First-principles data

Hf₃S₅Se₅Zr₂ (Cm, No. 8), atomically thin sheet, 2-layer slab by LDA (remark: doubtful) => mean electron mass 0.40 m_e
P₃Sc₄Te (P6₃/mmc, No. 194) by r2SCAN+SOC => energy of formation -1.68 eV/atom
S₃Sc₂ (P3̄m1, No. 164), atomically thin sheet, 3-layer slab by GW (G0W0 from r2SCAN) => calculated band gap 3.35 eV; vs experimental value: bulk S3Sc2 (Fddd): band gap = 2.8 eV
AgCu₂Ni (P4/mmm, No. 123) by GGA-PBEsol => density of states within about 0.4 eV of the Fermi level 0.722 states/eV per atom
RhCoCu2Al6 (P3m1), Hg substituting for Al (next to 6 Al, 1 Co, 1 Cu and 3 Rh), 1 in 18 by r²SCAN => substitution energy 1.94 eV
Mg2RhAl3 (R-3m), Ir substituting for Rh, 25% Ir by LDA (VWN) => density of states within about 0.4 eV of the Fermi level 0.359 states/eV per atom
IrZr₂ (I4/mcm, No. 140) by PET-OMat-S (machine-learned potential) => energy of formation -0.70 eV/atom
VCoNi2Si5 (Imm2), (010) surface, 7.6 Å film by GGA-PBEsol => density of states within about 0.2 eV of the Fermi level 0.432 states/eV per atom
Te₃TiZr(010) (P2₁/m, No. 11), thickness t = 3.8 Å by GGA-PBEsol => work function 4.60 eV
PtSe₈SnZr₂ (P3m1, No. 156), point defect Oᵢ×, pure-element reservoirs, 36-atom supercell by rVV10 => defect formation energy -1.92 eV
Al₂Cu₂IrPtTi₂ (P4̄m2, No. 115) by r²SCAN => lattice constant a 4.303 Å, lattice constant c 6.091 Å
AsAuCa (P6̄m2, No. 187) by GGA-PBEsol => bulk modulus 68 GPa
BaFe₂O₉PbSr₂ (P3̄m1, No. 164) by SevenNet-l3i5 (machine-learned potential) => highest zone-centre vibration of the computed cell 570.3 cm⁻¹
RhPt2Zn4 (I4/mmm), Al substituting for Zn, 12.5% Al by GGA-PBEsol => density of states within about 0.4 eV of the Fermi level 0.282 states/eV per atom
W3Si4 (I4/mmm), Zn substituting for Si (10-fold site), 2.78% Zn by HSE06 => density of states within about 0.4 eV of the Fermi level 0.186 states/eV per atom
Cu₇Pt₅ (C2/m, No. 12) by r²SCAN => density of states within about 0.4 eV of the Fermi level 0.607 states/eV per atom